Ga$_{2}$Cd$_{3}$AgY$_{3}$ in P-62m, hexagonal was studied in DFT-r2SCAN, where its colour CIELAB (L*) equals 78, its colour CIELAB (a*) equals -1, its colour CIELAB (b*) equals 0.00 and its colour CIELAB (C*) equals 1.
Within DFT-r2SCAN, La12MgAl3 in P4/mmm is found to have a resistivity times mean free path along worst axis of 18.9 ×10⁻¹⁶ Ω m².
Within r2SCAN+rVV10 shifted to the HSE06 gap, SnPbCl$_{6}$ in R-3, rhombohedral is found to have an onset of direct absorption at 1 per μm of 3.74 eV, a calculated onset above band gap of 0.19 eV, an onset of direct absorption at 10 per μm of 3.76 eV, a direct absorption at 589 nm of 0.00 per μm and an efficiency of an ideal solar cell 0.5 μm thick by direct absorption of 0.4 %.
Within DFT-r2SCAN, VNb$_{4}$Si$_{3}$ in I4/mcm, tetragonal is found to have a formation energy of -0.7 eV per atom.